DFT results

Formula; Space group; System; Functional; V/N [Å3/atom]
GeSi₅C₅Sn; P3m1, no. 156; +1% (0001) biaxial strain; GFN1-xTB (tight binding); 13.2